Computed values

[r²SCAN] orthorhombic erbium rhodium silicide ErRhSi (space group Pnma): atomic volume = 17 Å3/atom
[r²SCAN] ScW8N (space group P4/nmm): atomic volume = 15 Å3/atom
[r2SCAN+rVV10] rhombohedral ClCs2F (space group R-3m): atomic volume = 33 Å3/atom
[PBE] Ba3LaBi2 (space group P4/mmm): atomic volume = 43 Å3/atom